Computed values

Ti4CoCu (P4/mmm), -0.5% biaxial strain in the (110) plane by DFT (PBEsol) => cell volume per atom 14.2 Å³ per atom
NbW2MoS8 (niobium tungsten molybdenum sulfide) (P3m1, #156), -2.4% uniaxial strain along [1-100] by r2SCAN+rVV10 => a-axis length 3.160 angstrom, length of lattice vector c 24.84 angstrom, ρ_calc 6.190 g/cm3, average distance from each atom to its closest neighbor 2.403 angstrom, min. S–1NN distance 2.391 angstrom, longest center-to-vertex distance in the S coordination polyhedron 2.447 angstrom
Ba2InP2 (Cmc21) by DFT (r2SCAN) => calculated band gap 0.00 eV
ordered In0.25Sc0.75N (R3m, #160) by DFT (r2SCAN) => directional harmonic mean hole mass ⟨1/m_h*⟩⁻¹ 0.639 m₀
WF4 (I4/mmm) by TASK => electronic density of states near the Fermi level (within about 0.2 eV) 0.786 states/eV per atom
In6AlSb7 (R3m) by DFT (r2SCAN) => cell volume per atom 34.4 Å³ per atom
Ta4WMo3 (C2/m) by WC => electronic density of states near the Fermi level (within about 0.4 eV) 0.773 states/eV per atom
intermetallic Sc4FePd2Zn (R-3m, #166) by DFT (r2SCAN) => ρ_calc 6.172 g/cm3, average distance from each atom to its closest neighbor 2.735 angstrom, a-axis length 4.598 angstrom, length of lattice vector c 22.66 angstrom, average Fe-site bond length (8 nearest neighbors) 2.764 angstrom
Al2Cd2F2GeO8Si (C2, #5), -1.6% uniaxial strain along [010] by hybrid DFT (HSE06) => calculated band gap 4.49 eV
BaTiTe3 (barium titanium telluride) (P3m1, #156) by optB88-vdW => cell volume per atom 34.5 Å³ per atom
B2 CoAl (Pm-3m) by DFT (LDA) => calculated band gap 0.00 eV [observed: band gap 0 eV (metallic, no gap)]
intermetallic PdCoSn (P4/nmm, #129) by DFT (PBEsol) => formation energy from the elements -0.15 eV atom⁻¹
Lu3NbO7 (lutetium niobium oxide) (Cmcm, #63) by MACE-MPA-0 (machine-learned potential) => formation energy from the elements -3.48 eV atom⁻¹
Ga2HfO5 (Cmcm) by SevenNet-l3i5 (machine-learned potential) => VRH shear modulus G 57.87 GPa, E_VRH 153.3 GPa, isotropic Poisson ratio (VRH) 0.324, polycrystalline longitudinal sound velocity 5.775 km s⁻¹, transverse wave speed c_T in a polycrystalline solid 2.946 km s⁻¹, Debye temperature (elastic) 424.7 K
intermetallic IrCoZn6 (Pmm2, #25) by r2SCAN+rVV10 => electronic density of states near the Fermi level (within about 0.2 eV) 0.427 states/eV per atom
KCdCO3H (P-6m2, #187) by SevenNet-0+D3(BJ) (machine-learned potential) => formation energy from the elements -1.22 eV atom⁻¹